First-principles data

compound	space group	system	method	remark	density of states within about 0.2 eV of the Fermi level [states/eV per atom]
Pt4 Sn1	I4/m, No. 87	-	PBEsol	-	0.744
Ga3 Ge2 Pt1 Sc2 Y1(010) slab	Amm2, No. 38	5.9 Å film	r2SCAN	-	0.341
Pd4 Sn1 Y2(10-11) slab	R-3m, No. 166	11.6 Å film	PBEsol	-	0.536
CaRhP	I41md	(100) surface, 8.2 Å film	PBEsol	-	0.513
B1 Mg1(11-20) slab	R-3m, No. 166	6.2 Å film	HISS	doubtful	0.235
Ag6 Au1 Zn2(110) slab	C2/m, No. 12	11.4 Å film	r2SCAN+SOC	-	0.231
Cu1 Rh5(110) slab	P4/mmm, No. 123	7.6 Å film	SOGGA	-	1.794
Cu2 Ga1 Ni1 Sc4	R-3m, No. 166	-	LDA	-	0.744